crystal	space group	system	functional	remark	isotropic ¹⁷⁷Hf hyperfine coupling a [MHz]	axial ¹⁷⁷Hf hyperfine coupling b (A∥ = a + 2b) [MHz]
monoclinic HfO2	P21/c	Ta on Hf's site next to Y on Hf's site, charge -1, spin 1/2, about C1 symmetry, nucleus: Hf with 7 O at 2.06 to 2.25 Å, 3.43 Å from the atom with the most spin	r2SCAN on HSE06 geometries	hardly checked against measurements for such a metal; the isotropic part lacks core polarization	10.7	0.41